Simulation summary

Q: What does PET-OMat-S (machine-learned potential) give for Fe4MnPd3 (space group P4/mmm) (remark: without LO-TO splitting)?
A: The maximum zone-center phonon frequency (no LO-TO splitting) is 265 1/cm.

Task: estimate the PET-OMat-S (machine-learned potential) result for tetragonal FeGe₂ (iron digermanide) (space group I4/mcm) (uniaxial [001] strain of -1.5%).
Answer: atomic volume 14.4 A^3/atom

Task: estimate the LDA result for cubic AgPdSn (space group F4̄3m) (with the lattice vectors of AgAuSn).
Answer: density of electronic states g(E) within roughly 0.2 eV on either side of the Fermi level 0.449 states/eV per atom, mean Fermi speed 9.746 10⁵ m/s, G_Hill 11.40 GPa, VRH Young's modulus 32.54 GPa, elastic constant C11 87.42 GPa and elastic constant C12 67.39 GPa

Q: What does HSE06 give for rhombohedral ordered In₀.₂Ga₀.₂Al₀.₆Sb (space group R3m) (R3m ordered phase, 21% dissimilar pairs) (remark: doubtful: it includes the strain energy of another functional's geometry)?
A: The ΔE relative to the R3m ordered structure (14% unlike pairs) is 0.060 meV atom⁻¹.

Task: estimate the PBEsol result for monoclinic CdGePAs (space group C2).
Answer: ΔE relative to the Cc configuration 3.327 meV atom⁻¹

Q: What does mBEEF give for orthorhombic Fe₃Ni (space group Immm)?
A: The density of electronic states g(E) within roughly 0.2 eV on either side of the Fermi level is 0.768 states/eV per atom, the mean Fermi speed is 3.419 10⁵ m/s, the spin polarization P close to the Fermi level is -63.72 % and the max. atomic spin moment m_s is 2.805 μB.

Q: What does PBEsol give for hexagonal Hf₆NiAs₂ (space group P6̄2m)?
A: The density of electronic states g(E) within roughly 0.2 eV on either side of the Fermi level is 0.636 states/eV per atom.

Task: estimate the PBEsol result for hexagonal Ta₆Sn₂As (space group P6̄2m).
Answer: minimum optical phonon frequency ω_min at the Γ point (imaginary modes negative) 50.24 1/cm

Q: What does LDA give for tetragonal ordered HgS₀.₃₇₅Se₀.₅Te₀.₁₂₅ (space group P4/mmm) (remark: doubtful)?
A: The density of electronic states g(E) within roughly 0.4 eV on either side of the Fermi level is 0.411 states/eV per atom.

Task: estimate the PET-OMat-S (machine-learned potential) result for tetragonal indium(II) telluride (space group I4/mcm) (uniaxial [001] strain of +2.4%, laterally clamped).
Answer: strain energy per atom 2.638 meV atom⁻¹ and axial stress under uniaxial loading (tensile positive) 1.014 GPa

Task: estimate the r²SCAN result for monoclinic Li₂CrF₄ (space group C2/m).
Answer: max. atomic spin moment m_s 3.717 μB

Task: estimate the r²SCAN result for ZrInSn (space group Cmcm).
Answer: lattice parameter along the a axis 4.171 Å, lattice parameter b 15.58 Å, lattice constant c 4.199 Å, D_calc 7.903 g/cm3 and avg. NN distance r_NN 2.972 Å

Task: estimate the r²SCAN result for La2IrO5 (space group I4/m) (+1.6% biaxial strain in the (100) plane).
Answer: lattice constant c 5.790 Å, D_calc 7.572 g/cm3, avg. NN distance r_NN 2.109 Å, minimum first-shell distance around Ir 1.927 Å, longest Ir–X distance (X = first-shell neighbor) 1.941 Å and strain perpendicular to the (100) plane -1.194 %

Task: estimate the HSE06 result for monoclinic InAl₃BP₅ (space group Cm).
Answer: computed minimum vertical band gap 1.821 eV and reciprocal of the direction-averaged inverse hole effective mass 0.341 m_0

Q: What does SG4 give for monoclinic Au₆Sn₅ (space group C2/c) (with the lattice vectors of Cu₆Sn₅)?
A: The computed energy band gap is 0.00 eV.

Task: estimate the MACE-MPA-0 (machine-learned potential) result for orthorhombic ordered Sc₀.₂Al₀.₈N (space group Immm) (-1.2% isotropic strain within the (001) plane).
Answer: strain energy per atom 4.249 meV atom⁻¹ and average in-plane stress (tensile positive) -6.342 GPa

Q: What does r²SCAN give for hexagonal Ni₆ZnPb (space group P6̄m2)?
A: The D_calc is 10.54 g/cm3, the avg. NN distance r_NN is 2.503 Å, the lattice parameter along the a axis is 5.231 Å, the lattice constant c is 4.155 Å and the average of the 12 shortest interatomic distances from the Pb site is 2.627 Å.

Task: estimate the PET-MAD-S 1.6 (machine-learned potential) result for trigonal Ga₆NP₄As (space group P3m1) (remark: without LO-TO splitting).
Answer: maximum zone-center phonon frequency (no LO-TO splitting) 603 1/cm

Q: What does PET-MAD-S 1.6 (machine-learned potential) give for TaMo3Se8 (space group Imm2) (remark: doubtful: it includes the strain energy of another functional's geometry)?
A: The ΔE_f is -0.79 eV atom⁻¹.

Task: estimate the mTASK result for trigonal Bi₂CN₂O₂ (space group P3̄m1).
Answer: m_e* 0.57 m_0

Task: estimate the r2SCAN+rVV10 result for trigonal NbPt₄S₆Se₄ (space group P3m1).
Answer: atomic volume 20.2 A^3/atom

Q: What does GW (G0W0@r2SCAN) give for monoclinic ordered YSc₁.₅Ga₀.₅N₃ (space group Pm)?
A: The computed energy band gap is 1.13 eV.

Q: What does PBEsol+DMFT give for MnTiF6 (space group R-3)?
A: The largest screened d-shell local moment in the paramagnetic phase is 4.893 μB and the maximum equal-time d-shell moment is 4.904 μB.

Q: What does EAM (force field) give for TaNi7 (space group Fm-3m)?
A: The minimum optical phonon frequency ω_min at the Γ point (imaginary modes negative) is 114.9 1/cm.